Simulation summary

CaHfO8P2 (No. 12), electrons by HSE06 + spin-orbit coupling => peak thermoelectric power factor per relaxation time at room temperature for a thermopower magnitude of 100 μV/K or more 5.1 ×10¹⁰ W/(m K² s)
Ga2Se4Sr (No. 66), holes by r2SCAN + spin-orbit coupling => (PF/τ)_max (300 K) 15 ×10¹⁰ W/(m K² s), (PF/τ)_max (600 K) 30 ×10¹⁰ W/(m K² s), (PF/τ)_max (900 K) 40 ×10¹⁰ W/(m K² s)
pentahydrite (MgSO4·5H2O), electrons by r2SCAN + spin-orbit coupling => (PF/τ)_max (300 K) 3.0 ×10¹⁰ W/(m K² s), (PF/τ)_max (600 K) 8.5 ×10¹⁰ W/(m K² s), (PF/τ)_max (900 K) 15 ×10¹⁰ W/(m K² s)
B14Cl2Li10O25 (No. 196), electrons by HSE06 + spin-orbit coupling => (PF/τ)_max (300 K) 3.6 ×10¹⁰ W/(m K² s), (PF/τ)_max (600 K) 5.1 ×10¹⁰ W/(m K² s), (PF/τ)_max (900 K) 4.5 ×10¹⁰ W/(m K² s)
Cs2O3Pb (No. 63), electrons by r2SCAN + spin-orbit coupling => (PF/τ)_max (300 K) 2.9 ×10¹⁰ W/(m K² s), (PF/τ)_max (600 K) 7.7 ×10¹⁰ W/(m K² s), (PF/τ)_max (900 K) 13 ×10¹⁰ W/(m K² s)
Ta2PdS6 (C2/m), holes by HSE06 + spin-orbit coupling => (PF/τ)_max (300 K) 9.9 ×10¹⁰ W/(m K² s), (PF/τ)_max (600 K) 24 ×10¹⁰ W/(m K² s), (PF/τ)_max (900 K) 34 ×10¹⁰ W/(m K² s)
thortveitite-type O7Si2Y2, electrons by r2SCAN + spin-orbit coupling => peak thermoelectric power factor per relaxation time at room temperature for a thermopower magnitude of 100 μV/K or more 3.1 ×10¹⁰ W/(m K² s), peak thermoelectric power factor per relaxation time at 600 K for a thermopower magnitude of 100 μV/K or more 8.6 ×10¹⁰ W/(m K² s), peak thermoelectric power factor per relaxation time at 900 K for a thermopower magnitude of 100 μV/K or more 18 ×10¹⁰ W/(m K² s)
BaZnSbF (P4/nmm), electrons by r2SCAN + spin-orbit coupling (remark: The undoped crystal's own electrons and holes change the coefficient by 10 μV/K or more up to 10²⁰ per cm³ at 300 K, up to 10²⁰ at 600 K and up to 10²⁰ at 900 K, and the second set's often at heavier doping and lower temperature too. Those values, of which some even have their sign reversed, hang on the gap, and on giving electrons and holes the same relaxation time. r2SCAN can close a real gap) => (PF/τ)_max (300 K) 2.4 ×10¹⁰ W/(m K² s), (PF/τ)_max (600 K) 1.6 ×10¹⁰ W/(m K² s), (PF/τ)_max (900 K) 3.2 ×10¹⁰ W/(m K² s)
S5SbSe (No. 1), electrons by r2SCAN + spin-orbit coupling => (PF/τ)_max (300 K) 8.5 ×10¹⁰ W/(m K² s), (PF/τ)_max (600 K) 14 ×10¹⁰ W/(m K² s), (PF/τ)_max (900 K) 15 ×10¹⁰ W/(m K² s)
AlSe (No. 194), electrons by HSE06 + spin-orbit coupling => peak thermoelectric power factor per relaxation time at room temperature for a thermopower magnitude of 100 μV/K or more 12 ×10¹⁰ W/(m K² s)
Ba3MgNb2O9 (No. 164), electrons by HSE06 + spin-orbit coupling => (PF/τ)_max (300 K) 22 ×10¹⁰ W/(m K² s), (PF/τ)_max (600 K) 53 ×10¹⁰ W/(m K² s), (PF/τ)_max (900 K) 75 ×10¹⁰ W/(m K² s)
BaO5Sr4 (No. 12), electrons by HSE06 + spin-orbit coupling => (PF/τ)_max (300 K) 10 ×10¹⁰ W/(m K² s), (PF/τ)_max (600 K) 30 ×10¹⁰ W/(m K² s), (PF/τ)_max (900 K) 52 ×10¹⁰ W/(m K² s)
In5S5Br (Pmn21), holes by r2SCAN + spin-orbit coupling => (PF/τ)_max (300 K) 5.7 ×10¹⁰ W/(m K² s), (PF/τ)_max (600 K) 12 ×10¹⁰ W/(m K² s), (PF/τ)_max (900 K) 17 ×10¹⁰ W/(m K² s)
AgGaHg2S4 (No. 121), holes by HSE06 + spin-orbit coupling => (PF/τ)_max (300 K) 15 ×10¹⁰ W/(m K² s), (PF/τ)_max (600 K) 41 ×10¹⁰ W/(m K² s), (PF/τ)_max (900 K) 59 ×10¹⁰ W/(m K² s)
Hg4Se3S (Pmn21), electrons by HSE06 + spin-orbit coupling => (PF/τ)_max (300 K) 0.55 ×10¹⁰ W/(m K² s), (PF/τ)_max (600 K) 1.8 ×10¹⁰ W/(m K² s), (PF/τ)_max (900 K) 3.6 ×10¹⁰ W/(m K² s)
NASICON-type CaO24P6Zr4, holes by HSE06 + spin-orbit coupling (remark: The holes are so heavy that they may hop rather than move in bands, which the calculation assumes) => (PF/τ)_max (300 K) 3.5 ×10¹⁰ W/(m K² s), (PF/τ)_max (600 K) 4.0 ×10¹⁰ W/(m K² s), (PF/τ)_max (900 K) 4.2 ×10¹⁰ W/(m K² s)
Bi2O2S3Sr2 (No. 12), electrons by HSE06 + spin-orbit coupling => (PF/τ)_max (300 K) 13 ×10¹⁰ W/(m K² s), (PF/τ)_max (600 K) 27 ×10¹⁰ W/(m K² s), (PF/τ)_max (900 K) 36 ×10¹⁰ W/(m K² s)
IN3Rb2 (No. 127), holes by HSE06 + spin-orbit coupling => (PF/τ)_max (300 K) 32 ×10¹⁰ W/(m K² s), (PF/τ)_max (600 K) 51 ×10¹⁰ W/(m K² s), (PF/τ)_max (900 K) 57 ×10¹⁰ W/(m K² s)
RbAuCl4 (C2/c), holes by HSE06 + spin-orbit coupling (remark: The holes are so heavy that they may hop rather than move in bands, which the calculation assumes) => (PF/τ)_max (300 K) 13 ×10¹⁰ W/(m K² s), (PF/τ)_max (600 K) 15 ×10¹⁰ W/(m K² s), (PF/τ)_max (900 K) 15 ×10¹⁰ W/(m K² s)
CaGe2MgO6 (No. 15), holes by r2SCAN + spin-orbit coupling => (PF/τ)_max (300 K) 11 ×10¹⁰ W/(m K² s), (PF/τ)_max (600 K) 17 ×10¹⁰ W/(m K² s), (PF/τ)_max (900 K) 19 ×10¹⁰ W/(m K² s)
CsS2Sm (No. 194), holes by HSE06 hybrid DFT => (PF/τ)_max (300 K) 13 ×10¹⁰ W/(m K² s), (PF/τ)_max (600 K) 27 ×10¹⁰ W/(m K² s), (PF/τ)_max (900 K) 45 ×10¹⁰ W/(m K² s)
LiMgO4V (No. 63), holes by r2SCAN + spin-orbit coupling => peak thermoelectric power factor per relaxation time at room temperature for a thermopower magnitude of 100 μV/K or more 12 ×10¹⁰ W/(m K² s)
AlSbO4 (Cmmm), electrons by r2SCAN + spin-orbit coupling => (PF/τ)_max (300 K) 2.4 ×10¹⁰ W/(m K² s), (PF/τ)_max (600 K) 6.5 ×10¹⁰ W/(m K² s), (PF/τ)_max (900 K) 12 ×10¹⁰ W/(m K² s)
Ag2CdSiSe3S (Cm), holes by r2SCAN + spin-orbit coupling (remark: The undoped crystal's own electrons and holes change the coefficient by 10 μV/K or more up to 10¹⁸ per cm³ at 900 K, and the second set's often at heavier doping and lower temperature too. Those values hang on the gap, and on giving electrons and holes the same relaxation time. r2SCAN usually makes a gap too narrow. HSE06 gives these bands a gap of 1.51 eV) => (PF/τ)_max (300 K) 8.4 ×10¹⁰ W/(m K² s), (PF/τ)_max (600 K) 26 ×10¹⁰ W/(m K² s), (PF/τ)_max (900 K) 39 ×10¹⁰ W/(m K² s)
InPS3Se (No. 1), electrons by HSE06 + spin-orbit coupling => (PF/τ)_max (300 K) 10 ×10¹⁰ W/(m K² s), (PF/τ)_max (600 K) 29 ×10¹⁰ W/(m K² s), (PF/τ)_max (900 K) 41 ×10¹⁰ W/(m K² s)
Ba3O6W (No. 2), electrons by r2SCAN + spin-orbit coupling => (PF/τ)_max (300 K) 9.5 ×10¹⁰ W/(m K² s), (PF/τ)_max (600 K) 23 ×10¹⁰ W/(m K² s), (PF/τ)_max (900 K) 31 ×10¹⁰ W/(m K² s)
AsRuV (No. 216), holes by HSE06 + spin-orbit coupling => (PF/τ)_max (300 K) 27 ×10¹⁰ W/(m K² s), (PF/τ)_max (600 K) 72 ×10¹⁰ W/(m K² s), (PF/τ)_max (900 K) 120 ×10¹⁰ W/(m K² s)
O5SiSnSr (No. 15), electrons by r2SCAN + spin-orbit coupling => (PF/τ)_max (300 K) 2.7 ×10¹⁰ W/(m K² s), (PF/τ)_max (600 K) 7.5 ×10¹⁰ W/(m K² s), (PF/τ)_max (900 K) 13 ×10¹⁰ W/(m K² s)
As2BaSr (No. 189), electrons by r2SCAN + spin-orbit coupling (remark: The undoped crystal's own electrons and holes change the coefficient by 10 μV/K or more up to 10¹⁸ per cm³ at 600 K and up to 10¹⁹ at 900 K, and the second set's often at heavier doping and lower temperature too. Those values hang on the gap, and on giving electrons and holes the same relaxation time. r2SCAN usually makes a gap too narrow. HSE06 gives these bands a gap of 0.82 eV) => (PF/τ)_max (300 K) 23 ×10¹⁰ W/(m K² s), (PF/τ)_max (600 K) 53 ×10¹⁰ W/(m K² s), (PF/τ)_max (900 K) 76 ×10¹⁰ W/(m K² s)
SnO (Pbcm), electrons by HSE06 + spin-orbit coupling => (PF/τ)_max (300 K) 14 ×10¹⁰ W/(m K² s), (PF/τ)_max (600 K) 43 ×10¹⁰ W/(m K² s), (PF/τ)_max (900 K) 76 ×10¹⁰ W/(m K² s)
BaCu2F2Se2Sr (No. 99), holes by HSE06 + spin-orbit coupling => peak thermoelectric power factor per relaxation time at room temperature for a thermopower magnitude of 100 μV/K or more 6.9 ×10¹⁰ W/(m K² s)
LiSi3Sr2 (No. 70), electrons by r2SCAN + spin-orbit coupling (remark: The undoped crystal's own electrons and holes change the coefficient by 10 μV/K or more up to 10²⁰ per cm³ at 300 K, up to 10²⁰ at 600 K and up to 10²¹ at 900 K, and the second set's often at heavier doping and lower temperature too. Those values, of which some even have their sign reversed, hang on the gap, and on giving electrons and holes the same relaxation time. r2SCAN usually makes a gap too narrow. HSE06 gives these bands no gap) => (PF/τ)_max (300 K) 12 ×10¹⁰ W/(m K² s), (PF/τ)_max (600 K) 35 ×10¹⁰ W/(m K² s), (PF/τ)_max (900 K) 45 ×10¹⁰ W/(m K² s)